Simulation summary

A (010) slab of double perovskite Sr2InIrO6 (outermost layer O, subsurface O and SrO, from the bulk band edges) was studied in DFT-HSE06, where its ionisation energy equals 6.03 eV.

Within DFT-HSE06, a (10-11) slab of rhombohedral Nb2Ru3Ge2 in R3m (outermost layer half a layer of Ge, subsurface Ru, Nb, Ru, Ge and Ru, from the bulk band edges) is found to have an ionisation energy of 4.62 eV.

A (110) slab of cubic ordered InAs0.25P0.75 in P-43m (outermost layer In2P2, subsurface In2AsP, from the bulk band edges) was studied in r2SCAN+rVV10, where its ionisation energy equals 5.32 eV.

Within r2SCAN+rVV10, the (010) surface of HgZnSe2 in Pna21 (ending in Se over HgZn, from the bulk band edges) is found to have an ionisation energy of 5.63 eV.

Within DFT-HSE06, the (001) surface of SrZnTi2O6 in C2/c (ending in half a plane of O over half a plane of O, Ti, O, SrZn, O, Ti, 2 O, 2 O and Ti, from the bulk band edges) is found to have an ionisation energy of 7.20 eV.

A (001) slab of orthorhombic SrSnS3 in Pnma (outermost layer S, subsurface Sn, from the bulk band edges) was studied in DFT-HSE06, where its ionisation energy equals 7.36 eV.

Within r2SCAN+rVV10, the (11-20) surface of CdInSbTe in R3m (ending in CdInSbTe over CdInSbTe, from the bulk band edges) is found to have an ionisation energy of 5.01 eV.

A (110) slab of orthorhombic Hg2CdS3 in Cmc21 (outermost layer HgCdS2, subsurface HgCdS2, from the bulk band edges) was studied in DFT-HSE06, where its ionisation energy equals 6.11 eV.